At the r²SCAN level, Cr in solid solution in pentatitanium trisilicide (Ti<sub>5</sub>Si<sub>3</sub>) [No. 193] (rich limits set by the pure elements or spontaneous vacancies, ignoring other compounds) (remark: this method missed its lab check) shows an activation energy for Ti-vacancy-mediated diffusion at equilibrium under Ti-rich conditions, referenced to the most stable site of 5.95 eV and an equilibrium activation energy Q for diffusion via Ti vacancies in the Si-rich limit, measured from its lowest-energy site of 4.64 eV.

At the optB86b-vdW on r2SCAN geometries level, Ir in solid solution in titanium mononitride (TiN) [No. 225] (rich limits set by the pure elements or spontaneous vacancies, ignoring other compounds) (remark: the same calculation in r2SCAN missed its lab check) shows an activation energy for Ti-vacancy-mediated diffusion at equilibrium under Ti-rich conditions, referenced to the most stable site of 6.75 eV, an equilibrium activation energy Q for diffusion via N vacancies in the Ti-rich limit, measured from its lowest-energy site of 3.11 eV, an equilibrium activation energy Q for diffusion via Ti vacancies in the N-rich limit, measured from its lowest-energy site of 3.39 eV and an activation energy for N-vacancy-mediated diffusion at equilibrium under N-rich conditions, referenced to the most stable site of 9.81 eV.

According to RPBE on r2SCAN geometries, Li in solid solution in RuTi [No. 221] (rich limits set by the pure elements or spontaneous vacancies, ignoring other compounds) (remark: the same calculation in r2SCAN missed its lab check; may not be converged with the cell's size; this route is in doubt) has an equilibrium activation energy Q for diffusion via Ti vacancies in the Ru-rich limit, measured from its lowest-energy site of 4.77 eV and an activation energy for Ti-vacancy-mediated diffusion at equilibrium under Ti-rich conditions, referenced to the most stable site of 7.37 eV.